amorphous InGaZnO4 of low density (5.53 g/cm³), In atom (with a share of the trapped electrons; neighbours O at 2.12, 2.20 and 2.20 Å; nearest metal In at 2.88 Å; 5.23 Å from the defect) at interstitial H (charge -1; as a hydroxyl; nearest metals In at 2.5 Å, Ga at 2.5 Å, Ga at 2.6 Å, Zn at 2.6 Å and In at 3.1 Å) by r2SCAN ΔSCF (remark: not checked against measurements; a learned potential made the glass; metals trap two of the electrons, and in HSE06 such forms are almost never as stable as charge +1; includes a lasting rearrangement of the glass; without the cell's charged background, about 0.2 eV higher per unit of positive charge) → In 3d binding energy relative to the average for indium in the defect-free film -0.37 eV
amorphous indium gallium zinc oxide with an atomic ratio of In:Ga:Zn = 1:3:6, In atom (neighbours O at 2.06, 2.12, 2.14, 2.14 and 2.19 Å; nearest metal Zn at 3.13 Å; 2.67 Å from the defect) at an O vacancy (charge +2; the missing O was bonded to 2 In, 1 Ga and 1 Zn; nearest metals In at 2.0 Å, Zn at 2.2 Å, Ga at 2.3 Å, In at 2.7 Å and Zn at 3.3 Å) by r2SCAN ΔSCF (remark: not checked against measurements; a learned potential made the glass; includes a lasting rearrangement of the glass; without the cell's charged background, about 0.2 eV higher per unit of positive charge) → In 3d binding energy relative to the average for indium in the defect-free film 0.14 eV